First-principles data

| Formula | Space group | System | Theory | Calculated gap between filled and empty levels [eV] |
|---|---|---|---|---|
| magnesium cadmium zinc selenide (Mg2CdZnSe4) | I-42m | arsenic-on-selenium substitution (As_Se), 1/16 substitution | DD-r2SCANH | 0.000 |
| Cu2ZrSTe2 | P-1 | - | DFT-LDA | 0.188 |